Simulation summary

formula & system & method & remark & EB(Ru 3d5/2) (EF = 0, calibrated to one experimental line) [eV] & ΔBE(Ru 3d5/2) vs. the substrate peak [eV] \\
\hline
Ru(0001) surface with a 1/4 ML p(2×2) oxygen adlayer in hcp hollow sites & surface Ru atom (bonded to 9 Ru, and to Cl of the adsorbate; 1.2 Å below the adsorbate-free surface's top heavy atom) beside intact adsorbed SiMe3Cl, adsorbed at an areal density of 0.99/nm² & PBEsol ΔSCF on r2SCAN+rVV10 geometries & its lab check passed, but had no case like this; at best metastable, as a reacted form is lower & 279.66 & -0.33 \\